First-principles data

clean Cu(111), reaction Et* + H* → C2H6 (ligand's removal by adsorbed hydrogen; following C2H6 → Et* + H*), 0.88 nm² surface cell | r2SCAN+rVV10 | Bader atomic charge Q(C) of the reacting atom in the transition-state structure: -0.16 e | Bader atomic charge Q(H) of the reacting atom in the transition-state structure: -0.14 e